First-principles data

At the MACE-MPA-0 (machine-learned potential) level, TaZnGaGe (space group I-4m2, No. 119) shows a formation energy from the elements of -0.09 eV per atom.